Calculated properties

compound	system	functional	remark	binding energy (positive if bound) relative to interstitial F 7.2 Å into the 4H-SiC (Fermi level at the VBM of 4H-SiC) [eV]	binding energy (positive if bound) relative to interstitial F 7.2 Å into the 4H-SiC (Fermi level at mid-gap of 4H-SiC) [eV]	binding energy (positive if bound) relative to interstitial F 7.2 Å into the 4H-SiC (Fermi level at the CBM of 4H-SiC) [eV]
Si dangling bond with three C neighbors and an added F atom near the polar 4H-SiC/SiO₂ interface in model 2	interface 1 (SiO₂ on the silicon face, (0001), of 4H-SiC), 0.8 Å into the 4H-SiC	hybrid DFT (HSE06)	one site in one model; the site was built around H, so may be tight; a lower structure may be missing; not checked against measurements	4.31	6.16	4.59